{"compound": "AlGa₃N₂P₂", "space_group": "P3m1, trigonal", "method": "MACE-MPA-0 (machine-learned potential)", "c44 [GPa]": 35.18, "Poisson's ratio (Voigt–Reuss–Hill average)": 0.292, "Vickers hardness (empirical model) [GPa]": 6.063, "speed of sound (longitudinal, polycrystalline) [km/s]": 5.725, "S-wave velocity of the polycrystalline material [km/s]": 3.102, "elastic-constant Debye temperature TD [K]": 407.1}
{"compound": "NbVBr₆", "space_group": "I4/mmm, tetragonal", "method": "HSE", "ΔHf [eV atom⁻¹]": -1.06}
{"compound": "ZrPtGa", "space_group": "P6₃/mmc, hexagonal", "system": "+1.5% uniaxial strain along [11-20], other dimensions held", "method": "PET-MAD-S 1.6 (machine-learned potential)", "lowest ω_opt(Γ) (< 0 if imaginary) [cm^-1]": -59.22}
{"compound": "BaNbRhAs₂", "space_group": "I-4m2, tetragonal", "method": "HSE", "calculated VBM–CBM gap [eV]": 0.00}
{"compound": "TiCo₅", "space_group": "P-62m, hexagonal", "method": "GGA-PBEsol", "S-wave velocity of the polycrystalline material [km/s]": 3.314, "elastic-constant Debye temperature TD [K]": 497.8}
{"compound": "BaPbI", "space_group": "R-3m, rhombohedral", "method": "MACE-MPA-0+D3(BJ) (machine-learned potential)", "remark": "without LO-TO splitting", "maximum zone-center phonon frequency (no LO-TO splitting) [cm^-1]": 115}
{"compound": "La₄NiPt₃Si₄", "space_group": "C2, monoclinic", "method": "GGA-PBEsol", "cell volume per atom [Å^3/atom]": 21.1}
{"compound": "ScGa6AlN8", "space_group": "P-42m", "method": "r²SCAN", "ΔHf [eV atom⁻¹]": -0.89}